CuGeAsTe (space group Pmn21), temperature: 300 by Boltzmann equation in r2SCAN (remark: without scattering by electrons; metallic, and in good metals electrons carry most of the heat; the lattice part leaves out scattering by electrons, so may be too high) → mean lattice thermal conductivity in r2SCAN at 300 K 10.1 W/(m K), lattice thermal conductivity in its worst direction at 300 K by the Boltzmann equation in r2SCAN 9.11 W/(m K), ratio of the best direction's lattice thermal conductivity to the worst's at 300 K by the Boltzmann equation in r2SCAN 1.19
AgMgInTe3 (space group Cm), temperature: 300 by Boltzmann equation in r2SCAN → mean lattice thermal conductivity in r2SCAN at 300 K 2 W/(m K), lattice thermal conductivity in its worst direction at 300 K by the Boltzmann equation in r2SCAN 1.84 W/(m K), ratio of the best direction's lattice thermal conductivity to the worst's at 300 K by the Boltzmann equation in r2SCAN 1.24, mean width of the phonons, as a share of their frequency, at 300 K by the Boltzmann equation in r2SCAN 2.91 %, share of the lattice thermal conductivity that is tunnelling between modes at 300 K by the Boltzmann equation in r2SCAN 2.53 %